| Crystal | Symmetry | Case | Theory | Result |
|---|---|---|---|---|
| tetragonal ordered W0.5Mo0.5Si2 | P4/mmm | (101) facet, 8.9 Å film | PW91 | mean density of states in a window of roughly ±0.2 eV centred on EF 0.471 states/eV per atom |
| Cu2TlTe2 | I4/mmm | (100) surface, 7.8 Å film | PBE | mean density of states in a window of roughly ±0.2 eV centred on EF 0.513 states/eV per atom |
| Ir3CuCo2Al6 | P-3m1 | (10-10) surface, 3.6 Å film | PBE | mean density of states in a window of roughly ±0.2 eV centred on EF 0.574 states/eV per atom |
| quaternary Heusler VFeCoAl | F-43m | - | r2SCAN | mean density of states in a window of roughly ±0.2 eV centred on EF 0.531 states/eV per atom; avg. Fermi velocity vF 2.119 10⁵ m/s; spin polarization near EF 93.49 %; highest spin moment of any atom 0.814 Bohr magnetons |
| tetragonal palladium sulfide Pd4S | P-421c | (100) facet, 7.6 Å film | LDA | mean density of states in a window of roughly ±0.2 eV centred on EF 0.626 states/eV per atom |
| monoclinic tungsten molybdenum silicide W2MoSi6 | C2/m | - | PBEsol | mean density of states in a window of roughly ±0.2 eV centred on EF 0.086 states/eV per atom |
| WMo | - | (001) film, about 10 Å thick ({211} on the underlying cubic axes), with Ge for the outermost W | PBEsol | mean density of states in a window of roughly ±0.2 eV centred on EF 0.530 states/eV per atom |
| monoclinic titanium tin sulfide TiSnS4 | C2/m | two-dimensional structure, 1 layer | PBE | mean density of states in a window of roughly ±0.2 eV centred on EF 0.134 states/eV per atom |
| BaPtSb | P-6m2 | - | r2SCAN | mean density of states in a window of roughly ±0.2 eV centred on EF 0.588 states/eV per atom; avg. Fermi velocity vF 5.196 10⁵ m/s |
| trigonal Ni2In3 intermetallic | P-3m1 | (10-10) facet, 3.8 Å film | PBEsol | mean density of states in a window of roughly ±0.2 eV centred on EF 0.890 states/eV per atom |
| tetragonal RhPt intermetallic | P4/mmm | (101) facet, 20.3 Å film | r2SCAN+SOC | mean density of states in a window of roughly ±0.2 eV centred on EF 1.669 states/eV per atom |
| monoclinic manganese cobalt nickel phosphide Mn2CoNiP2 | P21/m | (010) facet, 3.4 Å film | PBEsol | mean density of states in a window of roughly ±0.2 eV centred on EF 0.715 states/eV per atom; spin polarization near EF -21.33 %; highest spin moment of any atom 2.896 Bohr magnetons |